Computed values

Hafnium-site titanium in o-hafnia (space group Pca21, no. 29) (total magnetization (μB): 1 for q = +1, 0 for q = 0) was studied in DD-r2SCAN (remark: the same atoms are lower as another defect), where its ΔQ (+1/0) equals 3.33 amu^½ Å and its max. atomic displacement, +1/0 equals 0.20 Å.
Within DD-r2SCAN, hafnium-site cobalt in HZO (space group Pc, no. 7) (total magnetization (μB): 5 for q = 0, 4 for q = -1) (remark: the same atoms are lower as another defect) is found to have a ΔQ (0/-1) of 2.99 amu^½ Å and a max. atomic displacement, 0/-1 of 0.23 Å.
Oxygen-site tellurium in m-zirconium dioxide (on O bonded to 3 Zr at 2.09 Å on average, magnetization 0 μB per cell at charge +2 and 1 μB per cell at charge +1, not the lowest-energy form at charge +1) was studied in r2SCAN meta-GGA (remark: it has rearranged away from the named sites; one charge is never the lowest (negative U)), where its ΔQ (+2/+1) equals 4.33 amu^½ Å and its max. atomic displacement, +2/+1 equals 0.38 Å.
Ga on Al's site in alpha-Al2O3 (space group R-3c) (net spin 0 μB at charge 0 and 1 μB at charge -1) was studied in DD-r2SCAN (remark: one charge is never the lowest (negative U)), where its ΔQ (0/-1) equals 2.45 amu^½ Å and its max. atomic displacement, 0/-1 equals 0.20 Å.
Bi on Si's site next to a vacancy of Si in diamond cubic Si (space group Fd-3m) (net spin 2 μB at charge +1 and 1 μB at charge 0) was studied in DD-r2SCAN (remark: the spin is unsure; may be a broken-symmetry spin state), where its ΔQ (+1/0) equals 1.56 amu^½ Å and its max. atomic displacement, +1/0 equals 0.13 Å.
Within HISS, Ru on Ga's site in wurtzite GaN (space group P63mc) (net spin 1 μB at charge +2 and 0 μB at charge +1) is found to have a ΔQ (+2/+1) of 1.11 amu^½ Å and a max. atomic displacement, +2/+1 of 0.06 Å.
Within r2SCAN meta-GGA, silicon-site chromium in zinc-blende SiGe (space group F-43m, no. 216) (ordered compound, not a random alloy, M_tot(q = 0) = 2 μB, M_tot(q = -1) = 3 μB) (remark: may be a broken-symmetry spin state) is found to have a ΔQ (0/-1) of 2.54 amu^½ Å and a max. atomic displacement, 0/-1 of 0.14 Å.
Within r2SCAN meta-GGA, gallium-site gold in IGZO (space group P2/m, no. 10) (cation-ordered structure, total magnetic moment 1 μB for q = +1 and 0 μB for q = 0) is found to have a ΔQ (+1/0) of 2.25 amu^½ Å and a max. atomic displacement, +1/0 of 0.18 Å.
Within HSE06 hybrid DFT, nitrogen-site antimony in β-silicon nitride (space group P63/m, no. 176) (N site with 3 Si ligands, mean bond length 1.74 Å, net spin moment 0 μB when the charge is 0 and 1 μB when it is -1) (remark: it has rearranged away from the named sites; one charge is never the lowest (negative U)) is found to have a ΔQ (0/-1) of 2.46 amu^½ Å and a max. atomic displacement, 0/-1 of 0.27 Å.
Within HISS, aluminum-site ruthenium in aluminum nitride (total magnetization (μB): 0 for q = +1, 1 for q = 0) is found to have a ΔQ (+1/0) of 1.25 amu^½ Å and a max. atomic displacement, +1/0 of 0.16 Å.
Within HSE06 hybrid DFT, Si_Hf defect near the interface between amorphous HfO2 and the amorphous InGaZnO4 beneath it (2.5 Å from interface 2 in a-HfO2, coordinated by 6 O) (remark: one site in one model; a metastable level; the glass itself may hold the carrier; includes a wider rearrangement of the stack; this method missed its lab check; includes rebonding) is found to have a ΔQ (+2/+1) of 11.5 amu^½ Å.
Within HSE06 hybrid DFT, Al on Si's site in α-quartz SiO2 (space group P3221) (net spin 1 μB at charge 0 and 0 μB at charge -1) is found to have a ΔQ (0/-1) of 2.08 amu^½ Å and a max. atomic displacement, 0/-1 of 0.18 Å.